Simulation summary

orthorhombic Br1 F2 I1 Rb2 (space group #63); r²SCAN-L (remark: doubtful: it includes the strain energy of another functional's geometry); mixing energy relative to RbIF and RbBrF in the I4/mmm structure -12.51 meV/atom